Computed values

Crystal  Symmetry  System  Theory  Remark  Result
zinc-blende GaP  F-43m  interstitial Mg  DD-RSH-CAM  a lower state may be missing; this method missed its lab check  ε(2+/0) − Ev 1.84 eV; Ec − ε(2+/0) 0.47 eV
*CH2NH2 → *CH2NH + *H over Ru(0001)  -  -  RPBE//rev-vdW-DF2  not checked against measurements  reaction energy with each species adsorbed separately -0.17 eV
a-InGaZnO (In:Ga:Zn = 1:2:1)  -  O atom (neighbours Ga at 1.89 Å (which has 4 O), Ga at 1.93 Å (5 O), Zn at 2.15 Å (4 O), Zn at 2.22 Å (4 O); 2.39 Å from the defect) at interstitial H (charge -1; as H on metal; nearest metals Ga at 1.6 Å, Zn at 2.1 Å, Ga at 2.7 Å, Ga at 3.1 Å and Ga at 3.2 Å)  LAK ΔSCF on r2SCAN geometries  not checked against measurements; a learned potential made the glass; usually not the lowest form at this charge; includes a lasting rearrangement of the glass; without the cell's charged background, about 0.2 eV higher per unit of positive charge  EB(O 1s) − ⟨EB(O 1s, defect-free film)⟩ 0.28 eV
C15 LaIr2  -  cell and coordinates from the r²SCAN meta-GGA  r2SCAN  -  Sharvin conductance per unit area through the (001) plane 0.255 ×10¹⁵ S/m²; Sharvin conductance per unit area through the (110) plane 0.234 ×10¹⁵ S/m²; Sharvin conductance per unit area through the (111) plane 0.234 ×10¹⁵ S/m²
solid Hf(C5Me5)(C9H13N2)(Me)2 (C9H13N2 has SMILES CC(C)(C)N=Cc1ccc[n-]1)  -  molecular crystal, space group P21/c, 4 formula units per primitive cell  rev-vdW-DF2  -  ⟨Hf–N⟩ 2.320 Å; ⟨Hf–C⟩ 2.445 Å; shortest intermolecular hydrogen–hydrogen contact distance 2.04 Å; shortest intermolecular C···H distance 2.80 Å; shortest intermolecular N···H distance 2.91 Å; shortest intermolecular Hf···C distance 4.20 Å
non-crystalline InGaZnO4 carrying 6.9 OH per nm² of surface  -  Cl atom (in Cl4Si2; bonded to Si; one of 4 alike) of the adsorbed product of the step O-H* + O-Si(SiCl3)Cl2* → (O)2Si(SiCl3)Cl* + HCl (earlier: Si2Cl6 binds at O-H and loses Cl as HCl; SiCl3 = trichlorosilyl), surface coverage 0.86 nm⁻²  r2SCAN ΔSCF on r2SCAN+rVV10 geometries  not checked against measurements; one small patch, and a learned potential made the glass; the surface is metastable, as it has a lower form; the product may have lower forms  Cl 2p3/2 binding energy shift relative to Cl bonded to Si in gas-phase Si2Cl6 -1.23 eV; initial-state term of ΔEB(Cl 2p3/2) relative to Cl attached to Si in Si2Cl6 gas -0.48 eV; final-state contribution to the Cl 2p3/2 core-level shift relative to Cl bonded to Si in gas-phase Si2Cl6 -0.75 eV
SiClCH3 surface species on a CoSi2(111) slab with silicon termination  -  -  rev-vdW-DF2  this method missed its lab check  E_form using CH4, SiH4, HCl and H2 gases as references -1.52 eV
GaN  F-43m  antiphase boundary on (110), after sliding sideways from the ideal structure  LDA on r2SCAN geometries  not checked against measurements  planar fault energy 3440 mJ/m²
monoclinic ZrO2  -  substitutional potassium on the zirconium site  r2SCAN with HSE06 band edges  the carriers may be the host's own; a charge may not be stable; the host's gap may be too narrow; the carriers probably lie mostly on the host's atoms  ε(1+/0) − Ev 0.31 eV; Ec − ε(1+/0) 4.90 eV
the gas-phase reaction Mo(NEt2)5 → Mo(NHEt)(NEt2)4 + C2H4  -  -  ωB97M-V//PBE0-D3(BJ)  not checked against measurements  enthalpy of reaction at 298 K 37.9 kJ/mol; Gibbs free energy change of the reaction at 298 K and 1 bar -20 kJ/mol; Gibbs free energy change of the reaction at 500 K and 1 bar -58 kJ/mol; Gibbs free energy change of the reaction at 700 K and 1 bar -94 kJ/mol
MgAl2  I41/amd  no grain boundaries, completely diffuse surface scattering, orientation average  r2SCAN + a Boltzmann size-effect model  not checked against measurements; its bulk resistivity comes from a calculation that missed its lab check  295 K resistivity of a 5 nm-thick film 12.8 μΩ-cm; 295 K resistivity of a 10 nm-thick film 9.42 μΩ-cm; 295 K resistivity of a 20 nm-thick film 7.54 μΩ-cm; 295 K resistivity of a 50 nm-thick film 6.39 μΩ-cm
titanium-doped ZrO2 in the polar Pca2_1 phase, Ti on 12.5% of cation sites  -  Zr28Ti4O64 SQS (one configuration), (111) film, in-plane strain +2% biaxial, single domain, long axis labelled 1, polarization axis labelled 3 with its sense taken from the fluorite parent  PBEsol  not checked against measurements  stiffness tensor element c44 68 GPa; stiffness tensor element c55 23 GPa; stiffness tensor element c66 80 GPa
Sc in place of Ga paired with O in place of N at the 180° domain wall on (21-30) in wurtzite GaN  -  an IDB* with a kink every 2½ cells, whose step moves those kinks, charge +1, defect at (0.333, 0.667, 0) and (-0.333, 0.333, 0) of the non-polar parent's cell, one defect per 87 Å² of wall  LDA on r2SCAN+rVV10 geometries  not checked against measurements  Eb of the pristine domain wall (same wall area) 1.146 eV
H2O adsorbed on bare IrO2(110)  -  coverage 0.83 per nm², intact  r2SCAN+rVV10  the thin slab distorts  net charge of the adsorbed species by Bader partitioning 0.13 e; adsorbate-induced work-function shift, Δφ -0.39 eV
isolated neutral Sr–Y atom pair  -  lowest-lying electronic state obtained  scalar-relativistic r2SCAN  -  ΔE from the lowest to the next-lowest electronic configuration found at R = 1.2 Å 0.25 eV; ΔE from the lowest to the next-lowest electronic configuration found at R = 1.3 Å 0.36 eV; ΔE from the lowest to the next-lowest electronic configuration found at R = 1.4 Å 0.09 eV; ΔE from the lowest to the next-lowest electronic configuration found at R = 1.5 Å 0.29 eV; ΔE from the lowest to the next-lowest electronic configuration found at R = 1.6 Å 0.40 eV; ΔE from the lowest to the next-lowest electronic configuration found at R = 1.8 Å 0.43 eV
replacement of H2O in [PtCl2(H2O)2] by Cl⁻ to form [PtCl3(H2O)]⁻ in aqueous solution  -  -  PBE0-D3(BJ)/SMD//B3LYP-D4 with 12 explicit outer waters  the same calculation in ωB97M-V/SMD missed its lab check; the method's mean absolute error on like measurements is 2.2 log units  log K for binding at 25 °C 4.0
bare Mo(110) versus amorphous SiO2 with 4.1 OH per nm²  -  initial uptake of triethylaluminium after the inhibitor (dimethylamino)trimethylsilane (100 Pa; a full layer wherever it stays), precursor at 10 Pa  transition-state theory on optB88-vdW//r2SCAN+rVV10 (no better than guessing on published processes)  r2SCAN+rVV10 missed its lab check on sticking probabilities; first steps on ideal surfaces, not a film's selectivity; one patch of a glass that a learned potential made; the slab has a lower form; this approach missed its lab check on selectivity; uptake on Mo(110) may be too high; uptake on SiO2 may be too high  log10 of the ratio of the uptake rate on Mo(110) to that on SiO2 at 150 °C 18.1
gas-phase dissociative ionization e⁻ + SiMe3(OAc) → SiMe2(OAc) + CH3⁺ + 2 e⁻  -  -  r2SCAN-D4//ωB97X-D3(BJ)  not checked against measurements  thermodynamic threshold (T = 0 K) 13.77 eV
TiAl  P4/mmm  L10 structure, in tension along [001], other stresses relaxed  r2SCAN  -  transverse strain along [100] at 1% tensile strain -0.3 %; transverse strain along [100] at 2.5% tensile strain -0.8 %; transverse strain along [100] at 5% tensile strain -1.5 %; transverse strain along [100] at 7.5% tensile strain -2.1 %; transverse strain along [100] at 10% tensile strain -2.8 %; transverse strain along [100] at 12.5% tensile strain -3.3 %
YPdPb  P-62m  cell and coordinates from the r²SCAN meta-GGA  PBEsol + Boltzmann transport with a constant mean free path  not checked against measurements  transverse orbital magnetoresistance Δρ/ρ at Bλ = 100 T nm (averaged over three axes) 1.4 %; transverse orbital magnetoresistance Δρ/ρ at Bλ = 1000 T nm (averaged over three axes) 43 %; relative resistivity change from orbital motion in a longitudinal magnetic field, averaged over three axes at Bℓ = 100 T nm 0.52 %; relative resistivity change from orbital motion in a longitudinal magnetic field, averaged over three axes at Bℓ = 1000 T nm 16 %
the gas-phase dissociative electron attachment e⁻ + WOBr → WBr + O⁻  -  -  r2SCAN-D4//ωB97X-D3(BJ)  not checked against measurements  thermodynamic threshold (T = 0 K) 6.15 eV
Ag  Fm-3m  free-standing 1.55 nm diameter [100] nanowire, periodic cell of 45 atoms, current parallel to the wire, at 300 K  r2SCAN  not checked against measurements  G_ball (ΔEF = -0.2 eV) 16.2 G₀; G_ball (ΔEF = -0.1 eV) 17.1 G₀; G_ball (ΔEF = +0.1 eV) 19.5 G₀; G_ball (ΔEF = +0.2 eV) 16.4 G₀
the gas-phase dissociative electron attachment e⁻ + Al(NCO)2 → Al(NCO) + NCO⁻  -  -  r2SCAN-D4//ωB97X-D3(BJ)  not checked against measurements  thermodynamic threshold (T = 0 K) 0.11 eV
non-crystalline SiO2 with 4.1 surface OH groups per square nanometer  -  reaction O-H* + Hf(MeCp)2Me(OMe) → O-Hf(MeCp)2Me* + MeOH (Hf(MeCp)2Me(OMe) = methoxo(methyl)bis(methylcyclopentadienyl)hafnium) at a full inhibitor layer of (dimethylamino)trimethylsilane (bound by SiMe3(NMe2) + H* → SiC3H9* + C2H7N; 2.8 per nm²), less one molecule per cell,, simulation cell cross-section 1.45 nm²  HSE06-D3(BJ)//r2SCAN+rVV10  not checked against measurements; one patch of a glass that a learned potential made; the separated products may be too high; the slab has a lower form  overall reaction energy, separated reactants to separated products 0.16 eV
P substituting for one Rh atom at a depth of 3.7 Å in Rh(100)  -  -  BEEF-vdW on rescaled rev-vdW-DF2 geometries  the same calculation in rev-vdW-DF2 missed its lab check on pure metals  ΔE_sub (P from PH3(g) − 3/2 H2(g), Rh to Rh(s)) -0.21 eV
non-crystalline Ta2O5 with 4.7 surface OH groups per square nanometer  -  MoO2Cl2 adsorbed on a full inhibitor layer of butanethiol (bound by BuSH + OH* → C4H9S* + H2O; 3.1 per nm²), simulation cell cross-section 1.27 nm²  ωB97M-V//r2SCAN+rVV10  not checked against measurements; includes a rearrangement of the surface; one patch of a glass that a learned potential made; the slab has a lower form  molecular adsorption energy, E(surface + molecule) − E(surface) − E(molecule) -1.01 eV
β-Si3N4  -  substitutional phosphorus on the nitrogen site, 6h N site, charge +1, 1 unpaired electron, no free-carrier scattering, 1e20 defects/cm³  r2SCAN + T-matrix and Boltzmann transport  this method missed its lab check on dopants that give free carriers; leaves out scattering by the defect's spin or reorientation; this method makes the pure crystal's conductivity far too high  mean rate of pure mass-difference scattering of phonons by defects at 2 THz 0.051 ns⁻¹; mean rate of pure mass-difference scattering of phonons by defects at 3 THz 0.46 ns⁻¹; mean rate of pure mass-difference scattering of phonons by defects at 4 THz 1.2 ns⁻¹; mean rate of pure mass-difference scattering of phonons by defects at 6 THz 26 ns⁻¹; mean rate of pure mass-difference scattering of phonons by defects at 8 THz 36 ns⁻¹; mean rate of pure mass-difference scattering of phonons by defects at 12 THz 28 ns⁻¹
bare (-111) surface of monoclinic HfO2  -  reaction HfCp(NMe2)3 → Hf(C5H5)(NMe2)2* + NMe2* (dissociative adsorption), periodic surface cell, 1.31 nm²  r2SCAN+rVV10  this method missed its lab check on barriers; a higher saddle may lie on the way; the saddle covers only a later part of the step; the saddle may be that of another motion  relative energy of the transition state (zero = separated reactants) -2.03 eV; reverse activation barrier Ea(rev) 0.91 eV
aqueous-phase F⁻-induced B–O cleavage of the borosilicate glass model B(OH)2–OSi(OH)3  -  1 M etchant, 3 more waters treated explicitly, associative channel  PBE0-D3(BJ)/SMD//B3LYP-D4  this method missed its lab check  ΔG‡ at 25 °C (maximum rise in G from the reactants or any prior minimum) 65.1 kJ/mol; log10 of the Eyring rate constant per bond (s⁻¹) at 25 °C and 1 M etchant 1.4
Si-rich hydrogenated amorphous silicon nitride (a-SiN:H, 13 at.% H, Si52N56H16 supercell)  -  reaction Si-H + H2O → Si-OH + H2 of one molecule with one Si-H bond, at one 1.48 Å bond picked as typical, with the attacked Si bonded to 1 H and 3 N, and the leaving H to 1 Si, with the molecule beside it, before it reacts  r2SCAN+rVV10  the glass is a bond-switching model  partial charge of the attacked silicon from Bader analysis 3.01 e; partial charge (Bader) on the leaving H -0.67 e; Bader charge of the oxygen from the molecule -1.25 e; Bader charge on the transferred H atom 0.61 e
Al3Nb  I4/mmm  antisite disorder, D0₂₂ structure, long-range order parameter S = 0.75, with 1 for perfect order and 0 for a random alloy  PBEsol  -  typical spacing from one niobium atom to the closest other niobium atom 2.91 Å; typical shortest Nb–Al distance for each Nb atom 2.72 Å; typical spacing from one aluminum atom to the closest other aluminum atom 2.73 Å
*CH2C → *CHC + *H over Mo(321)  -  -  r2SCAN+rVV10//rev-vdW-DF2  not checked against measurements  reaction energy with each species adsorbed separately -0.80 eV